Calculated properties

V5W4Ru, (101) film, approx. thickness: 9 Å, orientation: {510} (parent cubic basis); DFT (PBEsol); E_vac − E_F 3.96 eV
MgCd2HgTe4 [P3m1]; MACE-MPA-0+D3(BJ) (machine-learned potential); volume 34.7 Å³ per atom
Ba2AuCu [Amm2]; r2SCAN meta-GGA; a-axis length 4.655 Å; lattice constant b 4.620 Å; length of lattice vector c 12.35 Å; ρ_calc 6.690 g/cm3; average nearest-neighbor distance ⟨d_NN⟩ 3.036 Å; minimum distance between any two atoms 2.730 Å
ScZr8, (10-10) film, about 7 Å thick ({11-20} on the underlying hexagonal axes), with Ti for the outermost Zr; HSE06 hybrid DFT (remark: doubtful); E_vac − E_F 3.90 eV
ZrCu7Al5 [Cm], zinc atom occupying an aluminum lattice site (Zn(Al)) (next to 5 Al, 8 Cu and 1 Zr), substituted fraction x = 1/10; r2SCAN meta-GGA; a-axis length 9.806 Å; lattice constant b 8.482 Å; length of lattice vector c 4.865 Å; average distance from the dopant site to its 14 nearest neighbors 2.774 Å; relative change in volume per atom -0.241 %
Sr3PbTe4 [P4/mmm]; r2SCAN+rVV10; electron effective mass 0.18 m_0
Y2RuCo, (110) film, about 7 Å thick; r2SCAN meta-GGA; magnetic moment per atom 0.36 Bohr magnetons per atom
Fe2Co5Ge [Pbam], (100) surface, 4.9 Å film; PBEsol+DMFT; largest persistent d-electron local moment in the paramagnet 2.685 μB; largest instantaneous d-shell magnetic moment 2.866 μB